Computed values

r²SCAN run on Al-doped 4H-SiC (10^17 cm⁻³) grown at 1600 °C with an anion share of 0.7 finished: log10 of the holes per cm³ = 16.73, supersaturation = -1.74 eV